the gas-phase reaction SnBr4 + H2S → SnBr3(SH) + HBr was studied in PBE0-D3(BJ), where its absolute value of the TS imaginary frequency equals 422 1/cm, its internuclear distance of the partially broken S-H bond in the activated complex equals 1.593 Å, its internuclear distance of the partially broken Sn-Br bond in the activated complex equals 2.905 Å, its d(Br-H) of the forming bond in the transition state equals 1.740 Å and its d(Sn-S) of the forming bond in the transition state equals 2.537 Å.
Within PBE0-D3(BJ), the gas-phase reaction SiH3(OtBu) → SiH3(OH) + Me2C=CH2 is found to have an absolute value of the TS imaginary frequency of 1301 1/cm, an internuclear distance of the partially broken C-H bond in the activated complex of 1.249 Å, an internuclear distance of the partially broken O-C bond in the activated complex of 2.182 Å and a d(O-H) of the forming bond in the transition state of 1.414 Å.
Within PBE0-D3(BJ), the gas-phase reaction VCl4 + NH3 → VCl3(NH2) + HCl is found to have an absolute value of the TS imaginary frequency of 801 1/cm, an internuclear distance of the partially broken N-H bond in the activated complex of 1.327 Å, an internuclear distance of the partially broken V-Cl bond in the activated complex of 3.052 Å, a d(Cl-H) of the forming bond in the transition state of 1.501 Å and a d(V-N) of the forming bond in the transition state of 1.916 Å.
Within PBE0-D3(BJ), the gas-phase reaction ZnCl(NiPr2) → ZnHCl + iPrN=CMe2 is found to have an absolute value of the TS imaginary frequency of 778 1/cm, an internuclear distance of the partially broken C-H bond in the activated complex of 1.607 Å, an internuclear distance of the partially broken Zn-N bond in the activated complex of 1.993 Å and a d(Zn-H) of the forming bond in the transition state of 1.710 Å.
Within PBE0-D3(BJ), the gas-phase reaction Ru(iPr-amd)2(CO)2 + H2 → RuH(iPr-amd)(CO)2 + HiPr-amd (iPr-amd: N,N'-diisopropylacetamidinato) is found to have an absolute value of the TS imaginary frequency of 410 1/cm, a rTS(H-H, breaking) of 0.782 Å, an internuclear distance of the partially broken Ru-N bond in the activated complex of 2.781 Å, a d(N-H) of the forming bond in the transition state of 1.929 Å and a d(Ru-H) of the forming bond in the transition state of 2.215 Å.
the gas-phase reaction Mo(NMe2)4 + HF → MoF(NMe2)3 + HNMe2 was studied in ωB97M-V, where its absolute value of the TS imaginary frequency equals 151 1/cm, its internuclear distance of the partially broken F-H bond in the activated complex equals 1.063 Å, its internuclear distance of the partially broken Mo-N bond in the activated complex equals 2.049 Å, its d(N-H) of the forming bond in the transition state equals 1.381 Å and its d(Mo-F) of the forming bond in the transition state equals 2.782 Å.
Within PBE0-D3(BJ), the gas-phase reaction TiCl4 + H2 → TiHCl3 + HCl is found to have an absolute value of the TS imaginary frequency of 130 1/cm, a rTS(H-H, breaking) of 1.442 Å, an internuclear distance of the partially broken Ti-Cl bond in the activated complex of 2.850 Å, a d(Cl-H) of the forming bond in the transition state of 1.332 Å and a d(Ti-H) of the forming bond in the transition state of 1.711 Å.
Within PBE0-D3(BJ), the gas-phase reaction EtCpH → cyclo[C(CHCH3)CHCHCHCH] + H2 (EtCpH: 1-ethylcyclopentadiene) is found to have a transition-state imaginary frequency, given as a positive number of 2584 1/cm, a shortest C-H distance in the transition state (breaking bond) of 1.546 Å, a longest C-H distance in the transition state (breaking bond) of 1.642 Å and a transition-state H–H distance for the bond being formed of 0.969 Å.
the gas-phase reaction Pd(hfac)2 + HF → PdF(hfac) + Hhfac (hfac: hexafluoroacetylacetonato) was studied in PBE0-D3(BJ), where its absolute value of the TS imaginary frequency equals 131 1/cm, its internuclear distance of the partially broken F-H bond in the activated complex equals 0.958 Å, its internuclear distance of the partially broken Pd-O bond in the activated complex equals 2.512 Å, its d(O-H) of the forming bond in the transition state equals 1.567 Å and its d(Pd-F) of the forming bond in the transition state equals 2.322 Å.
the gas-phase reaction IrCl3 + H2 → IrHCl2 + HCl was studied in ωB97M-V, where its absolute value of the TS imaginary frequency equals 642 1/cm, its rTS(H-H, breaking) equals 1.420 Å, its internuclear distance of the partially broken Ir-Cl bond in the activated complex equals 2.394 Å, its d(Cl-H) of the forming bond in the transition state equals 1.511 Å and its d(Ir-H) of the forming bond in the transition state equals 1.591 Å.
Within PBE0-D3(BJ), the gas-phase reaction ZnMe(NiPr2) → ZnHMe + iPrN=CMe2 is found to have an absolute value of the TS imaginary frequency of 677 1/cm, an internuclear distance of the partially broken C-H bond in the activated complex of 1.631 Å, an internuclear distance of the partially broken Zn-N bond in the activated complex of 2.055 Å and a d(Zn-H) of the forming bond in the transition state of 1.697 Å.
the gas-phase reaction SiI4 + H2O → SiI3(OH) + HI was studied in PBE0-D3(BJ), where its absolute value of the TS imaginary frequency equals 132 1/cm, its internuclear distance of the partially broken O-H bond in the activated complex equals 1.049 Å, its internuclear distance of the partially broken Si-I bond in the activated complex equals 3.088 Å, its d(I-H) of the forming bond in the transition state equals 2.106 Å and its d(Si-O) of the forming bond in the transition state equals 1.782 Å.
Within PBE0-D3(BJ), the gas-phase reaction In(NiPr2)3 → InH(NiPr2)2 + iPrN=CMe2 is found to have an absolute value of the TS imaginary frequency of 804 1/cm, an internuclear distance of the partially broken C-H bond in the activated complex of 1.642 Å, an internuclear distance of the partially broken In-N bond in the activated complex of 2.246 Å and a d(In-H) of the forming bond in the transition state of 1.909 Å.
the gas-phase reaction SnCl3(OtBu) → SnCl3(OH) + Me2C=CH2 was studied in PBE0-D3(BJ), where its absolute value of the TS imaginary frequency equals 1139 1/cm, its internuclear distance of the partially broken C-H bond in the activated complex equals 1.231 Å, its internuclear distance of the partially broken O-C bond in the activated complex equals 2.244 Å and its d(O-H) of the forming bond in the transition state equals 1.443 Å.
Within PBE0-D3(BJ), the gas-phase reaction GaH2(NiPr2) → GaH + HNiPr2 is found to have an absolute value of the TS imaginary frequency of 1362 1/cm, an internuclear distance of the partially broken Ga-H bond in the activated complex of 1.630 Å, an internuclear distance of the partially broken Ga-N bond in the activated complex of 2.009 Å and a d(N-H) of the forming bond in the transition state of 1.555 Å.
Within PBE0-D3(BJ), the gas-phase reaction TaF4(NEtMe) → TaHF4 + MeN=CHMe is found to have an absolute value of the TS imaginary frequency of 353 1/cm, an internuclear distance of the partially broken C-H bond in the activated complex of 1.819 Å, an internuclear distance of the partially broken Ta-N bond in the activated complex of 2.196 Å and a d(Ta-H) of the forming bond in the transition state of 1.855 Å.
Within PBE0-D3(BJ), the gas-phase reaction PdCp2 + H2O → PdCp(OH) + CpH (remark: a ground state's spin is unsure) is found to have an absolute value of the TS imaginary frequency of 762 1/cm, an internuclear distance of the partially broken O-H bond in the activated complex of 1.405 Å, an internuclear distance of the partially broken Pd-C bond in the activated complex of 3.213 Å, a d(C-H) of the forming bond in the transition state of 1.252 Å and a d(Pd-O) of the forming bond in the transition state of 2.088 Å.
the gas-phase reaction Mg(OEt)2 → MgH(OEt) + MeCHO was studied in PBE0-D3(BJ), where its absolute value of the TS imaginary frequency equals 202 1/cm, its internuclear distance of the partially broken C-H bond in the activated complex equals 2.210 Å, its internuclear distance of the partially broken Mg-O bond in the activated complex equals 2.050 Å and its d(Mg-H) of the forming bond in the transition state equals 1.766 Å.
Within PBE0-D3(BJ), the gas-phase reaction NbMe5 + H2O → NbMe4(OH) + CH4 is found to have an absolute value of the TS imaginary frequency of 1118 1/cm, an internuclear distance of the partially broken O-H bond in the activated complex of 1.182 Å, an internuclear distance of the partially broken Nb-C bond in the activated complex of 2.441 Å, a d(C-H) of the forming bond in the transition state of 1.422 Å and a d(Nb-O) of the forming bond in the transition state of 2.183 Å.
the gas-phase reaction Ta(OtBu)5 + NH3 → Ta(NH2)(OtBu)4 + tBuOH was studied in PBE0-D3(BJ), where its absolute value of the TS imaginary frequency equals 622 1/cm, its internuclear distance of the partially broken N-H bond in the activated complex equals 1.412 Å, its internuclear distance of the partially broken Ta-O bond in the activated complex equals 2.244 Å, its d(O-H) of the forming bond in the transition state equals 1.116 Å and its d(Ta-N) of the forming bond in the transition state equals 2.191 Å.
Within PBE0-D3(BJ), the gas-phase reaction POCl3 + NH3 → POCl2(NH2) + HCl is found to have an absolute value of the TS imaginary frequency of 215 1/cm, an internuclear distance of the partially broken N-H bond in the activated complex of 1.070 Å, an internuclear distance of the partially broken P-Cl bond in the activated complex of 2.615 Å, a d(Cl-H) of the forming bond in the transition state of 1.880 Å and a d(P-N) of the forming bond in the transition state of 1.821 Å.
Within PBE0-D3(BJ), the gas-phase reaction ZrCl3(NHiPr) → ZrCl3(NH2) + propene is found to have an absolute value of the TS imaginary frequency of 1261 1/cm, an internuclear distance of the partially broken C-H bond in the activated complex of 1.223 Å, an internuclear distance of the partially broken N-C bond in the activated complex of 2.444 Å and a d(N-H) of the forming bond in the transition state of 1.651 Å.
the gas-phase reaction Y(OMe)3 + H2O → Y(OH)(OMe)2 + MeOH was studied in PBE0-D3(BJ), where its absolute value of the TS imaginary frequency equals 802 1/cm, its internuclear distance of the partially broken O-H bond in the activated complex equals 1.208 Å, its internuclear distance of the partially broken Y-O bond in the activated complex equals 2.232 Å, its d(O-H) of the forming bond in the transition state equals 1.219 Å and its d(Y-O) of the forming bond in the transition state equals 2.268 Å.
the gas-phase reaction HfEt4 → HfHEt3 + C2H4 was studied in PBE0-D3(BJ), where its absolute value of the TS imaginary frequency equals 60 1/cm, its internuclear distance of the partially broken C-H bond in the activated complex equals 2.149 Å, its internuclear distance of the partially broken Hf-C bond in the activated complex equals 2.626 Å and its d(Hf-H) of the forming bond in the transition state equals 1.871 Å.
the gas-phase reaction SeH2 + NH3 → SeH(NH2) + H2 was studied in PBE0-D3(BJ), where its absolute value of the TS imaginary frequency equals 1159 1/cm, its internuclear distance of the partially broken N-H bond in the activated complex equals 1.138 Å, its internuclear distance of the partially broken Se-H bond in the activated complex equals 2.032 Å, its rTS(H-H, forming) equals 1.263 Å and its d(Se-N) of the forming bond in the transition state equals 1.953 Å.
the gas-phase reaction Si(OMe)4 + HF → SiF(OMe)3 + MeOH was studied in PBE0-D3(BJ), where its absolute value of the TS imaginary frequency equals 470 1/cm, its internuclear distance of the partially broken F-H bond in the activated complex equals 1.265 Å, its internuclear distance of the partially broken Si-O bond in the activated complex equals 1.771 Å, its d(O-H) of the forming bond in the transition state equals 1.091 Å and its d(Si-F) of the forming bond in the transition state equals 2.060 Å.
the gas-phase reaction TaCl4(NHEt) → TaCl4(NH2) + C2H4 was studied in PBE0-D3(BJ), where its absolute value of the TS imaginary frequency equals 976 1/cm, its internuclear distance of the partially broken C-H bond in the activated complex equals 1.237 Å, its internuclear distance of the partially broken N-C bond in the activated complex equals 2.407 Å and its d(N-H) of the forming bond in the transition state equals 1.783 Å.
the gas-phase reaction TeH(iPr) → TeH2 + propene was studied in PBE0-D3(BJ), where its absolute value of the TS imaginary frequency equals 155 1/cm, its internuclear distance of the partially broken C-H bond in the activated complex equals 1.132 Å, its internuclear distance of the partially broken Te-C bond in the activated complex equals 3.647 Å and its d(Te-H) of the forming bond in the transition state equals 2.451 Å.
Within PBE0-D3(BJ), the gas-phase reaction AlCl3 + HF → AlFCl2 + HCl is found to have an absolute value of the TS imaginary frequency of 592 1/cm, an internuclear distance of the partially broken F-H bond in the activated complex of 1.256 Å, an internuclear distance of the partially broken Al-Cl bond in the activated complex of 2.313 Å, a d(Cl-H) of the forming bond in the transition state of 1.488 Å and a d(Al-F) of the forming bond in the transition state of 1.773 Å.
Within PBE0-D3(BJ), the gas-phase reaction Al(CH3)ClF → AlCl + CH3F is found to have a transition-state imaginary frequency, given as a positive number of 785 1/cm, an aluminum-fluorine distance in the activated complex (bond being broken) of 1.799 Å, an aluminum-carbon distance in the activated complex (bond being broken) of 2.682 Å and a C–F distance in the transition state, forming bond of 1.835 Å.
the gas-phase reaction Be(NEt2)2 → BeH(NEt2) + EtN=CHMe was studied in PBE0-D3(BJ), where its absolute value of the TS imaginary frequency equals 184 1/cm, its internuclear distance of the partially broken C-H bond in the activated complex equals 2.029 Å, its internuclear distance of the partially broken Be-N bond in the activated complex equals 1.772 Å and its d(Be-H) of the forming bond in the transition state equals 1.403 Å.
the gas-phase reaction Al(C2H5)2I → AlH(C2H5)I + C2H4 was studied in PBE0-D3(BJ), where its transition-state imaginary frequency, given as a positive number equals 645 1/cm, its carbon-hydrogen distance in the activated complex (bond being broken) equals 1.744 Å, its aluminum-carbon distance in the activated complex (bond being broken) equals 2.125 Å and its Al–H distance in the transition state, forming bond equals 1.658 Å.